Task: estimate the vdW-DF3-opt1 result for WTi8 (space group I4/mmm) (remark: doubtful: it includes the strain energy of another functional's geometry).
Answer: formation energy per atom 0.07 eV per atom

Task: estimate the RPA@r²SCAN result for Rh7Ag (space group Fm-3m).
Answer: formation energy per atom 0.15 eV per atom

Task: estimate the SCAN+rVV10 result for In2Ga3Al2P7 (space group R3m) (remark: doubtful: it includes the strain energy of another functional's geometry).
Answer: formation energy per atom -0.46 eV per atom

Task: estimate the r2SCAN result for SrMnGa (space group P4/nmm) (remark: doubtful: it includes the strain energy of another functional's geometry).
Answer: formation energy per atom -0.26 eV per atom

Task: estimate the r2SCAN result for BiAs2InSe2Te4 (space group Pm) (remark: doubtful: it includes the strain energy of another functional's geometry).
Answer: formation energy per atom -0.15 eV per atom

Q: What does BEEF-vdW give for Hf2VTe6 (space group C2/m)?
A: The formation energy per atom is -0.60 eV per atom.

Q: What does PET-OMAD-S+D3(BJ) (machine-learned potential) give for γ-H4NI?
A: The formation energy per atom is -0.65 eV per atom.
In the lab, H4NI (Fm-3m) shows a formation enthalpy of -201 kJ/mol (298 K).

Task: estimate the LDA result for Ba4AsBr5 (space group Immm) (remark: doubtful: it includes the strain energy of another functional's geometry).
Answer: formation energy per atom -2.18 eV per atom

Q: What does r2SCAN give for Au3In2 (space group P-3m1)?
A: The formation energy per atom is -0.22 eV per atom.

Task: estimate the r²SCAN+rVV10 result for Pb6S2SeTe3 (space group Pmmm).
Answer: formation energy per atom -0.53 eV per atom

Task: estimate the PBEsol result for Rb2SnClBr5 (space group I4mm).
Answer: formation energy per atom -1.39 eV per atom

Q: What does OFR2 give for BaSnCuSe3 (space group P21/m) (remark: doubtful: it includes the strain energy of another functional's geometry)?
A: The formation energy per atom is -0.93 eV per atom.